Simulation summary

* ZrS2 in R-3m: rev-vdW-DF2 shear modulus (Hill average) 20.35 GPa, Young's modulus (Hill average) 51.54 GPa, elastic constant C11 132.6 GPa, elastic constant C12 27.39 GPa, elastic constant C13 9.59 GPa
* Sc3ZrNi2 in P4/mmm: MACE-MPA-0 (machine-learned potential) lowest optical phonon at the zone centre (negative if imaginary) 74.72 cm⁻¹